Q: What does optB88-vdW give for the (11-20) face of hexagonal molybdenum phosphide (4.8 Å thin film)?
A: The work function φ is 4.95 eV.

Q: What does r2SCAN+SOC give for the (0001) surface of ThCd3 in P63/mmc (4.9 Å film)?
A: The work function φ is 3.92 eV.

Task: estimate the PBEsol result for the (100) face of WIrO4 in P-421m, #113 (6.9 Å thin film).
Answer: work function φ 5.21 eV

Q: What does vdW-DF-cx give for the (010) face of nickel monosilicide (NiSi) in Pmmn, #59 (11.4 Å thin film)?
A: The work function φ is 4.81 eV.
Measurements on NiSi (Pnma) find a work function of 4.84 eV.

Q: What does r2SCAN give for the (001) face of HfGa2-type TiAl2 (18.1 Å thin film)?
A: The work function φ is 4.35 eV.

Task: estimate the LDA result for a sheet of ordered Zr0.5Ti0.5Se2.
Answer: work function φ 5.45 eV

Q: What does PBEsol give for the (110) face of TiCoCuAl in P4mm, #99 (7.9 Å thin film)?
A: The work function φ is 4.30 eV.

Q: What does PBEsol give for the (0001) face of MgNi4S6 in R-3, #148 (16.0 Å thin film)?
A: The work function φ is 5.10 eV.

Q: What does PBE give for the (110) face of TiRuNiAl in P4mm, #99 (4.3 Å thin film)?
A: The work function φ is 4.65 eV.

Q: What does r2SCAN give for the (110) face of L10 NiPd (7.5 Å thin film)?
A: The work function φ is 4.86 eV.

Task: estimate the PBEsol result for the (10-10) face of Nb2CN in P-3m1, #164 (10.4 Å thin film).
Answer: work function φ 3.59 eV

Q: What does PBEsol give for the (110) face of full-Heusler MnCo2Sb (6.3 Å thin film)?
A: The work function φ is 4.59 eV.

Task: estimate the vdW-DF-cx result for a sheet of ScSbSe2Te in R3m, #160 (3 ML) (remark: doubtful).
Answer: work function φ 3.83 eV

Task: estimate the PBE+SOC result for the (001) face of rock salt indium nitride (14.1 Å thin film).
Answer: work function φ 4.18 eV

Task: estimate the rSCAN result for a (001) film of Ti3GaAl2 (~14 Å thick ({101} of the parent tetragonal lattice), outermost Al replaced by Sn).
Answer: work function φ 4.38 eV

Q: What does r2SCAN give for the (100) surface of LuNi2B2C in I4/mmm (3.4 Å film)?
A: The work function φ is 4.59 eV.